DFT results

r²SCAN predicts that tetragonal TiTaRe$_{2}$ (112) [No. 123] has a surface energy σ of 3.61 J/m2.